Calculated properties

Q: What does rev-vdW-DF2 give for AlH2(dmap) adsorbed on Al/Cu-terminated θ-CuAl2(101) (dmap: 1-dimethylamino-2-propoxide) (remark: a bond is so stretched that an adsorbate may be little more than its pieces)?
A: The d_Al–O of the adsorbed species is 1.87 Å, the d_C–O of the adsorbed species is 1.45 Å, the d_Al–N of the adsorbed species is 2.08 Å, the longest C–N bond in the adsorbed species is 1.49 Å and the d_Al–H of the adsorbed species is 1.60 Å.